* monoclinic ZrO2 (P21/c), Ge on Zr's site next to Sc on Zr's site, charge 0, spin 1/2, about C1 symmetry, nucleus: O with 3 Zr at 2.11 to 2.17 Å and 1 O at 2.16 Å, 2.16 Å from the atom with the most spin: PBEsol on HSE06 geometries (remark: a lower, rearranged state exists) isotropic ¹⁷O hyperfine coupling a -47.7 MHz, axial ¹⁷O hyperfine coupling b (A∥ = a + 2b) -64.6 MHz, quadrupole coupling eQVzz/h of ¹⁷O -5.44 MHz, net spin on the atom (in its Voronoi cell) 0.409 electrons
* α-aluminum oxide (R-3c), $\mathrm{Ir_{Al}}$, charge -2, spin 1, about C3 symmetry, nucleus: O with 4 Al at 1.80 to 2.08 Å, 4.25 Å from the atom with the most spin, mean of 3 alike: DD-PBE0 on HSE06 geometries (remark: this charge is never the stable one) isotropic ¹⁷O hyperfine coupling a -2.08 MHz, axial ¹⁷O hyperfine coupling b (A∥ = a + 2b) -0.27 MHz, quadrupole coupling eQVzz/h of ¹⁷O -2.26 MHz, net spin on the atom (in its Voronoi cell) 0.003 electrons
* monoclinic HfO2 (P21/c), Ti on Hf's site next to interstitial N, charge +2, spin 1/2, about C1 symmetry, nucleus: O with 1 N at 1.36 Å, 1 Ti at 2.22 Å and 2 Hf at 2.29 to 2.40 Å, 1.36 Å from the atom with the most spin: r2SCAN on HSE06 geometries (remark: in a test radical the isotropic part was over 25% off the all-electron value) isotropic ¹⁷O hyperfine coupling a -22.7 MHz, axial ¹⁷O hyperfine coupling b (A∥ = a + 2b) -22.1 MHz
* zirconium silicate (I4$_1$/amd), $\mathrm{P_{Si}}$, charge 0, spin 1/2, about Cs symmetry, nucleus: O with 1 Si at 1.61 Å and 2 Zr at 2.19 to 2.21 Å, 2.21 Å from the atom with the most spin, mean of 2 alike: DD-PBE0 on HSE06 geometries (remark: this charge is never the stable one) isotropic ¹⁷O hyperfine coupling a 5.93 MHz, axial ¹⁷O hyperfine coupling b (A∥ = a + 2b) -1.82 MHz, net spin on the atom (in its Voronoi cell) 0.041 electrons